Calculations on the reaction O-H* + WCl5 → O-WCl4* + HCl at a full inhibitor layer of acetic acid (bound by AcOH + OH* → C2H3O2* + H2O; 3.4 per nm²), less one molecule per cell, on a-SiO2 (4.1 OH/nm²) (1.45 nm² surface unit cell) with HSE06-D3(BJ)//r²SCAN+rVV10 (remark: not checked against measurements; an unconfirmed saddle; one patch of a glass that a learned potential made; the slab has a lower form) yield an ETS − E(separated reactants) of 0.02 eV, an activation barrier relative to the adsorbed state of 1.29 eV and a ΔE‡ shift of the TS level by the inhibitor (inhibited − uninhibited, best site on each) of 0.58 eV.